{"compound": "tetragonal Ru2NbTi (110) surface", "space_group": "P4/mmm", "system": "d_slab = 8.6 Å", "method": "RPBE", "density of states N(E) averaged over approximately EF ± 0.2 eV [states/eV per atom]": 0.702}